First-principles data

Q: What does ωB97M-V//ωB97X-D3(BJ) give for gaseous Fe(CO) (name: carbonyliron) (remark: not checked against measurements; a ground state's spin is unsure; spin-contaminated; the neutral has a lower form)?
A: The vertical electron affinity is 0.90 eV and the electron affinity (adiabatic) is 0.97 eV.